Simulation summary

single vanadium adatom on bare TiN(111) ending in Ti by r2SCAN+rVV10 (remark: this method missed its lab check on metal adatoms; the program warned about an electronic state; the slab's magnetism may be an artefact) -> adsorption energy from the free atom (negative if bound) -4.226 eV
amorphous InGaZnO_x (In/Ga/Zn molar ratio 1/3/2), O atom (bonded to 1 In, 1 Ga and 1 Zn at 1.95 to 2.10 Å), melt-quench model no. 8, without defects by LAK on r2SCAN geometries (remark: such values missed their lab check; a learned potential made the glass) -> quadrupole coupling C_Q of ¹⁷O 4.56 MHz
Si3N4 on Si(001), Si atom (bonded to 1 H at 1.50 Å and 3 N at 1.67 to 1.74 Å; bonded to the added H; 1.8 Å into the amorphous Si3N4 from the interface) at an N vacancy with added H (charge 0; 0.3 Å into the amorphous Si3N4 from the interface) in a stack by HSE06 ΔSCF (remark: atoms' shifts narrowly missed their lab check; one small model of the interface; atoms move off their sites; the frozen core made Si's shifts 12% too large in test molecules) -> core-level Si 2p binding-energy shift (relative to the same atom without the defect) -0.58 eV
aqueous reaction of water with the SiGe model cluster Si(GeH3)(OH)2-GeH3 that breaks the Si–Ge bond, associative reaction in pure water with 4 more waters included explicitly by ωB97M-V/C-PCM//B3LYP-D4 (remark: this method missed its lab check; the change with temperature is unreliable; ωB97M-V's barriers for Ge and SiGe are far above those from measured etch rates) -> log10 of the Eyring rate per bond in s⁻¹ (80 °C, in pure water) 0.3, log10 of the Eyring rate per bond in s⁻¹ (160 °C, in pure water) 0.8
gaseous Ni(CO)2(PF3), name: dicarbonyl(trifluorophosphine)nickel by G0W0@ωB97X-D3(BJ)//ωB97X-D3(BJ) (remark: not checked against measurements) -> binding energy of occupied level 7 (counted from the highest, with levels of like energy grouped) 16.3 eV, binding energy of occupied level 8 (counted from the highest, with levels of like energy grouped) 16.3 eV, binding energy of occupied level 9 (counted from the highest, with levels of like energy grouped) 16.3 eV, binding energy of occupied level 10 (counted from the highest, with levels of like energy grouped) 17.5 eV, binding energy of occupied level 11 (counted from the highest, with levels of like energy grouped) 18.7 eV, binding energy of occupied level 12 (counted from the highest, with levels of like energy grouped) 19.3 eV
TS of the protolysis Ta(CH3)3Cl2(g) + CH3SH(g) → Ta(CH3S)(CH3)3Cl(g) + HCl(g), singlet reaction channel by ωB97X-D3(BJ) -> magnitude of the imaginary frequency 84 cm-1, total Hirshfeld charge on the first reactant's atoms 0.02 e
SiH2I2 adsorbed on amorphous Al2O3 with 7.2 F per nm², coverage 0.90 per nm², intact by r2SCAN+rVV10 (remark: not checked against measurements; one small patch, and a learned potential made the glass; the surface is metastable, as it has a lower form) -> adsorption energy (negative if bound) -0.83 eV
cubic ruthenium monosilicide (RuSi) (space group Pm-3m, no. 221), vacancy-mediated migration of Hf, on the Si sublattice, in a pair with one Si vacancy by optB86b-vdW on r2SCAN geometries (remark: the same calculation in r2SCAN missed its lab check) -> activation energy of diffusion at a fixed vacancy concentration 3.49 eV